Simulation summary

r2SCAN run on In2WN4 [Fd-3m], no spin finished: volume = 12.8 Å³ per atom